RbCO2 [Pbam], (010) surface, 16.9 Å film / r2SCAN+D3(BJ) / vacuum work function: 3.92 eV